Computed values

formula & system & theory & remark & adsorption energy of the intact molecule, negative when bound [eV] \\
\hline
bare Ru(0001) & hexamethyldisilazane adsorbed, 1.01 nm² cell & RPBE//r2SCAN+rVV10 & not checked against measurements & 0.82 \\
amorphous SiO2 with 4.1 OH per nm² & tris(acetylacetonato)ruthenium adsorbed on a full inhibitor layer of bis(dimethylamino)dimethylsilane (bound by SiMe2(NMe2)2 + H* → SiC4H12N* + C2H7N; 2.1 per nm²), less one molecule per cell,, 1.45 nm² cell & rev-vdW-DF2//r2SCAN+rVV10 & not checked against measurements; one patch of a glass that a learned potential made; the reference layer relaxed to a lower form; the slab has a lower form & -1.09 \\
bare W(110) & diethyl disulfide adsorbed, 1.13 nm² cell & optB88-vdW//r2SCAN+rVV10 & not checked against measurements; a lower, reacted state exists & -2.12 \\